Simulation summary

## cubic Al₂Pt [Fm3̄m], fluorite phase, relaxed tensile test along [100], constant confining pressure of 4 GPa, σ and ε referenced to the hydrostatically compressed crystal
RPBE results
remark: past the first instability in r2SCAN
true tensile stress at 10% strain: 7.05 GPa
true tensile stress at 12.5% strain: 8.53 GPa
true tensile stress at 15% strain: 10.4 GPa
true tensile stress at 17.5% strain: 12.1 GPa
true tensile stress at 20% strain: 14.2 GPa
true tensile stress at 22.5% strain: 16.5 GPa